Simulation summary

MnGa2TeO8 in Cmmm | r2SCAN+U | manganese electric field gradient (Vzz) -7.26 ×10²¹ V/m² | asymmetry parameter of the electric field gradient at Mn 0.26 | size of the Mn NMR quadrupolar coupling CQ 57.9 MHz | highest Mn NQR frequency 17.2 MHz | gallium electric field gradient (Vzz) 7.24 ×10²¹ V/m² | asymmetry parameter of the electric field gradient at Ga 0.28
KLiBr2 in Cmcm | r2SCAN+rVV10 | average electron effective mass 0.39 m_0
Sc6HfZr3 in P21/m | r²SCAN | magnetization M 0.19 μ_B/atom
ScZr2Ni4Ge4 in Immm | r²SCAN | reflectivity for light of wavelength 450 nm 49 % | reflectivity for light of wavelength 550 nm 48 % | reflectivity for light of wavelength 633 nm 49 % | reflectivity for light of wavelength 650 nm 50 %